Calculated properties

1. NiRhAl (P3m1): r²SCAN ΘD (elastic) 467.8 K
2. titanium orthosilicate (I-4m2): PBEsol ΘD (elastic) 456.3 K
3. TiRhCuAl (P4mm): PBEsol ΘD (elastic) 431.4 K
4. gold: LDA ΘD (elastic) 165.2 K [experiment: Debye temperature = 170 K (fcc)]
5. α-cristobalite SiO2 (P41212): PBEsol ΘD (elastic) 546.0 K [experiment: Debye temperature = 475 K (cristobalite, low-temperature limit)]
6. CdAlInSe4 (I-4): PET-OMAD-S (machine-learned potential) ΘD (elastic) 206.1 K
7. LaYRu6B4 (P6/mmm): PET-OMAD-S (machine-learned potential) ΘD (elastic) 429.3 K
8. alpha-zirconium: PBEsol ΘD (elastic) 258.8 K [experiment: Debye temperature = 290 K (hexagonal)]